Computed values

compound	method	remark	energy of a surface-bond-breaking form relative to the ground-state intact form [eV]
a 3-atom Al cluster on hydroxylated monoclinic HfO2(-111), with 2.3 terminal OH and 2.3 bridging OH per nm²	r²SCAN+rVV10	this method missed its lab check; reactions weren't searched for, so a lower one may exist	-1.69